Calculated properties

Formula  Space group  Case  Theory  net magnetization [μ_B/atom]
orthorhombic MnCoPdNi  Pmmm, No. 47  (100) plane strained biaxially by -3%, remaining dimensions unchanged  PBE  1.5